Calculated properties

## gas-phase chlorination of allyl(dicarbonyl)cyclopentadienylmolybdenum by Al(CH₃)₂Cl, giving dicarbonylchlorido(cyclopentadienyl)molybdenum and Al(CH₂CHCH₂)(CH₃)₂
ωB97X-D3(BJ) results
reaction entropy at 298 K and 1 bar: 26.9 J/(mol K)
zero-point contribution to the reaction enthalpy: -5.9 kJ/mol

## HfSiO₄ in I4₁/amd, no. 141, Si_Hf-Ti_Hf pair, charge -1, spin 1/2, about Cs symmetry, nucleus: Si with 4 O at 1.63 to 1.65 Å, 3.12 Å from the atom with the most spin
DD-PBE0 on HSE06 geometries results
net spin on the atom (in its Voronoi cell): 0.001 electrons

## ligand-dissociation step W((CH₃)₃CN)* ⟶ W* + (CH₃)₃CN* at the W(110) surface
harmonic transition-state theory on r²SCAN+rVV10//rev-vdW-DF2 results
remark: the same calculation in rev-vdW-DF2 missed its lab check on barriers; a bond is so stretched that an adsorbate may be little more than its pieces; a ligand is bound by another atom than usual
log10 of the forward rate constant in s⁻¹ (200 °C): 3.3
log10 of the forward rate constant in s⁻¹ (300 °C): 4.9

## sinoite (Si₂N₂O), Wᵢ center, at the energy minimum of the migration path
DFT (PBEsol) results
remark: the supercell may bias an open shell's anisotropy; not checked against measurements
lowest principal value of the elastic dipole (positive if it expands the crystal) (charge +2, Fermi level at the valence band top): -13.0 eV
middle principal value of the elastic dipole (positive if it expands the crystal) (charge +2, Fermi level at the valence band top): -4.1 eV
highest principal value of the elastic dipole (positive if it expands the crystal) (charge +2, Fermi level at the valence band top): 4.1 eV

## θ-Al2O3 in C2/m, F on O's site next to N on O's site, charge -1, spin 1/2, on the O site with 3 Al at a mean 1.83 Å and the O site with 4 Al at a mean 1.93 Å, about C1 symmetry, nucleus: Al with 4 O at 1.78 to 1.85 Å, 2.6 Å from the atom with the most spin
PBEsol on HSE06 geometries results
remark: this charge is never the stable one; the isotropic part lacks core polarization
isotropic ²⁷Al hyperfine coupling a: 220 MHz
axial ²⁷Al hyperfine coupling b (A∥ = a + 2b): 12.9 MHz

## elementary step CH₃CHCHC* → CH₂CHCHC* + H* on the Si-terminated (210) surface of HfSi (cell with b < c < a)
rev-vdW-DF2 results
remark: not checked against measurements
reaction energy (each species adsorbed separately): 0.27 eV

## MgZnO₂ in Pmc2₁, no. 26, Na_Mg center, atomically ordered alloy
HSE06 hybrid DFT results
remark: the host's gap may be too narrow; not checked against measurements
transition level above valence band (+1/0): 0.17 eV
transition level below conduction band (+1/0): 3.70 eV
transition level above valence band (0/-1): 0.70 eV
transition level below conduction band (0/-1): 3.17 eV

## fluorinated m-HfO₂(1̄11) at a coverage of 18.3 F atoms nm⁻², surface F atom (bonded to Hf, and to Zr of the adsorbate; 0.1 Å below the adsorbate-free surface's top heavy atom) beside intact adsorbed ZrCl4, coverage = 0.76/nm2
HSE06 ΔSCF on r²SCAN+rVV10 geometries results
remark: its lab check passed, but had no case like this; the surface is metastable, as it has a lower form; partly dissociated, with a bond stretched by over 18%
core-level F 1s binding energy (from the vacuum level of the adsorbate-free surface, calibrated to one measured line): 692.46 eV

## 8-formula-unit BaZrO₃ perovskite supercell with 6 Sn substituted for Zr, single SQS cell, stress σ = 0, SG P4/mmm, pseudocubic setting with a ≤ b ≤ c
DFT (PBEsol) results
remark: the same calculation in r2SCAN+rVV10 missed its lab check; its symmetry isn't settled
soft-mode frequency along a: 117 cm-1
soft-mode frequency along b: 117 cm-1
soft-mode frequency along c: 117 cm-1
soft-mode share of the ionic permittivity along a: 0.45
soft-mode share of the ionic permittivity along b: 0.45
soft-mode share of the ionic permittivity along c: 0.42

## reaction Ni(EtCp)2(g) + 5 CH3CH2OH(g) → Ni(s) + 5 CH3CHO(g) + 7 C2H4(g)
ωB97M(2) with measured sublimation enthalpies results
remark: the same calculation in ωB97M-V missed its lab check
reaction enthalpy at 298 K: 6.21 eV

## reaction of ZrCl₄ with Si₂Cl₆ to form Zr(SiCl₃)Cl₃ and SiCl₄ in the gas phase
CCSD(T)//ωB97X-D3(BJ) results
remark: not checked against measurements; an atom bridges the metal and another atom in the product
reaction enthalpy at 298 K: 99.1 kJ/mol

## CoAl in Pm-3m, Br migration by the interstitial mechanism, under 1 bar of Br2, as if the solution stayed dilute and no compound formed
r²SCAN + harmonic transition-state theory results
remark: not checked against measurements; run without spin, though r2SCAN would give the crystal moments; the small cell strains the interstitial, raising its energy; the small cell strains the saddle, raising its energy
log10 of the permeability in atoms/(m s) (100 °C): -132.0
log10 of the permeability in atoms/(m s) (400 °C): -65.4
log10 of the permeability in atoms/(m s) (800 °C): -34.5